Simulation summary

compound, space group, system, functional, remark, result, lab value
BaAl2Te4, I422, "(100) surface, 4.2 Å film", HSE06, -, calculated bandgap energy 2.9 eV, -
Mo2W5, I4/mmm, -, PBE, -, average DOS within approximately ±0.4 eV of the Fermi level 0.521 states/eV per atom, -
SnNbS4, P2/m, -, PBE+D3(BJ), -, average DOS within approximately ±0.2 eV of the Fermi level 0.443 states/eV per atom, -
WNb2CN2 (11-20), P3m1, 4.4 Å thick layer, r2SCAN, -, WF 4.0 eV, -
Ru3Cu (111), Pm-3m, 8.6 Å thick layer, PBE, -, average DOS within approximately ±0.2 eV of the Fermi level 1.502 states/eV per atom; spin polarisation near the Fermi level 8.58 %; largest on-site spin moment 0.493 μB, -
Zn4MgS4Se (11-20), R3m, 5.8 Å thick layer, r2SCAN, -, calculated minimum direct energy gap 2.967 eV, -
hcp Zr, -, "neutral single vacancy, supercell size: 36 atoms, reference: pure elements", PET-MAD-S 1.6 (machine-learned potential), -, defect formation energy 2.1 eV, "Zr (β (bcc), Im-3m): vacancy formation energy = 1.75 eV"
Sn2Si4C5Ge, Pm, "Bi atom occupying a Sn lattice site (4-fold site), site fraction 1/4", r2SCAN, -, average DOS within approximately ±0.4 eV of the Fermi level 0.128 states/eV per atom, -
SiO2, -, "(0001) film, about 13 Å thick, with Se for the outermost O", r²SCAN+rVV10, -, calculated bandgap energy 2.9 eV, -
Na5LiCl4Br2, C2, -, PET-MAD-S 1.6 (machine-learned potential), -, "speed of sound (shear waves, polycrystal) 2.386 km/s; Debye characteristic temperature from elastic data 279.4 K", -
4H-SnS2, -, "two-dimensional structure, 3 ML", PBEsol+D3(BJ), doubtful, VBM depth below vacuum 6.5 eV, "SnS2 (P-3m1): ionisation energy = 6.44 eV (single crystal, 300 K, slight surface contamination, possible band bending, XPS)"
CrB (001), Cmcm, 10.1 Å thick layer, PBEsol, -, WF 4.8 eV, CrB (Cmcm): work function = 3.03 eV (298 K)